According to r2SCAN+SOC, n-type carriers in 4H-aluminum nitride has a highest power factor over relaxation time (300 K) of 8.3 ×10¹⁰ W/(m K² s), a highest power factor over relaxation time (600 K) of 26 ×10¹⁰ W/(m K² s) and a highest power factor over relaxation time (900 K) of 51 ×10¹⁰ W/(m K² s). According to r2SCAN+SOC, free holes in BaMg$_{2}$O$_{3}$ (Immm, no. 71) has a highest power factor over relaxation time (300 K) of 14 ×10¹⁰ W/(m K² s), a highest power factor over relaxation time (600 K) of 43 ×10¹⁰ W/(m K² s) and a highest power factor over relaxation time (900 K) of 70 ×10¹⁰ W/(m K² s).